First-principles data

Crystal  Symmetry  Method  Volume [Å³/atom]
ZrSnPt3Se10  P3m1  optB88-vdW  23.9